When the (001) surface plane of CsO4Br (I4_1/amd) (11.1 Å film) is calculated with HSE06 hybrid DFT, the calculated band gap is 5.94 eV. When Zr2Hf2N3 (C2/m) is calculated with r2SCAN meta-GGA, the density of states within about 0.2 eV of the Fermi level is 0.360 states/eV per atom.